Computed values

Calculations on the C_O-Mg_Hf complex in monoclinic HfO2 in #14 (net charge -2, at the O lattice position having 3 Hf atoms 2.04 to 2.14 Å away) with r2SCAN yield a Bader effective charge of an individual O atom at a distance of 2.9 Å from the defect center of -1.29 e, a Bader effective charge of an individual O atom at a distance of 3.0 Å from the defect center of -1.17 e, an O Bader charge averaged over 2 atoms located 3.3 Å from the center of the defect of -1.34 e, a Bader effective charge of an individual O atom at a distance of 3.5 Å from the defect center of -1.35 e, a Bader effective charge of an individual Hf atom at a distance of 3.6 Å from the defect center of 2.55 e and an O Bader charge averaged over 2 atoms located 3.8 Å from the center of the defect of -1.37 e.